Computed values

Calculations on CuAu-ordered Ga0.5Al0.5As (space group #115) (+2.4% biaxial strain in the (110) plane) with RPBE yield an E_strain of 8.842 meV atom⁻¹ and an avg. in-plane stress (+ = tension) of 2.303 GPa.
Calculations on beta-Mg2Si (-1.5% uniaxial strain along [110]) with CHGNet 0.3.0 (machine-learned potential) yield an E_strain of 0.292 meV atom⁻¹ and a uniaxial stress (+ tensile, − compressive) of -0.275 GPa.
Calculations on α-B (space group #166) (-2% biaxial strain in the (0001) plane) with PET-OMat-S (machine-learned potential) yield an E_strain of 10.11 meV atom⁻¹ and an avg. in-plane stress (+ = tension) of -11.59 GPa.
With MACE-MPA-0+D3(BJ) (machine-learned potential), we obtain for 3R-CuRhO2 (+0.8% biaxial strain in the (0001) plane) an E_strain of 0.721 meV atom⁻¹ and an avg. in-plane stress (+ = tension) of 1.228 GPa.
With PET-OMAD-S (machine-learned potential), we obtain for diamond (C) (+1.6% uniaxial strain along [001]) an E_strain of 4.233 meV atom⁻¹ and a uniaxial stress (+ tensile, − compressive) of 14.93 GPa.
Calculations on Ta (space group Im-3m) (+1% biaxial strain in the (001) plane) with PET-MAD-S 1.6 (machine-learned potential) yield an E_strain of 1.370 meV atom⁻¹ and an avg. in-plane stress (+ = tension) of 1.161 GPa.
With MACE-MPA-0 (machine-learned potential), we obtain for YNi2B2C (space group I4/mmm) (-2% biaxial strain in the (001) plane) an E_strain of 8.969 meV atom⁻¹ and an avg. in-plane stress (+ = tension) of -6.910 GPa.
Calculations on cubic Ti (space group #225) (+0.8% biaxial strain in the (111) plane) with PET-OMAD-S (machine-learned potential) yield an E_strain of 1.173 meV atom⁻¹ and an avg. in-plane stress (+ = tension) of 1.379 GPa.